Within DFT (r2SCAN), an O atom (neighbours Zn at 1.94 Å (which has 4 O), Zn at 2.05 Å (4 O), In at 2.19 Å (6 O), Zn at 2.22 Å (5 O); 2.35 Å from the defect) at interstitial H (charge 0; as H on metal; nearest metals Zn at 1.8 Å, Zn at 2.1 Å, In at 2.6 Å, Zn at 2.8 Å and In at 3.1 Å) in amorphous InGaZnO4 cooled from the melt at 3 K/ps (remark: a learned potential made the glass; the structure isn't a minimum in HSE06; this form is never the stable one in HSE06) is found to have a contact hyperfine parameter for O-17 of -19.5 MHz, a ¹⁷O hyperfine principal value (smallest in magnitude) of -1.1 MHz, an oxygen-17 principal hyperfine parameter A of intermediate magnitude of -1.3 MHz and a largest-magnitude principal component of the oxygen-17 hyperfine interaction of -56.0 MHz. Within HSE06 on r²SCAN geometries, an O atom (neighbours Ga at 1.83 Å (which has 3 O), Ga at 1.87 Å (4 O), Zn at 2.04 Å (4 O); 1.96 Å from the defect) at an O vacancy holding one H (charge 0; as H on metal; the missing O was bonded to 2 Ga and 1 Zn; nearest metals Zn at 1.9 Å, Ga at 1.9 Å, Ga at 2.3 Å, Zn at 3.3 Å and Ga at 3.3 Å) in amorphous Ga-Zn-O with Ga:Zn = 1:1 (remark: not checked against measurements; a learned potential made the glass; this form is never the stable one in HSE06) is found to have a contact hyperfine parameter for O-17 of -44.4 MHz, a ¹⁷O hyperfine principal value (smallest in magnitude) of -29.5 MHz, an oxygen-17 principal hyperfine parameter A of intermediate magnitude of -30.2 MHz and a largest-magnitude principal component of the oxygen-17 hyperfine interaction of -73.5 MHz. An O atom (neighbours Ga at 1.83 Å (which has 4 O), Ga at 1.84 Å (4 O), Ga at 1.90 Å (3 O); 2.99 Å from the defect) at an O vacancy holding one H (charge 0; as H on metal; the missing O was bonded to 4 Ga; nearest metals Ga at 1.6 Å, Ga at 2.0 Å, Ga at 2.2 Å, Ga at 2.2 Å and Ga at 3.3 Å) in amorphous Ga2O3 was studied in DFT (r2SCAN) (remark: not checked against measurements; a learned potential made the glass; it may ionize in a larger cell; this form is never the stable one in HSE06), where its contact hyperfine parameter for O-17 equals -105 MHz, its ¹⁷O hyperfine principal value (smallest in magnitude) equals -97.0 MHz, its oxygen-17 principal hyperfine parameter A of intermediate magnitude equals -97.0 MHz and its largest-magnitude principal component of the oxygen-17 hyperfine interaction equals -123 MHz.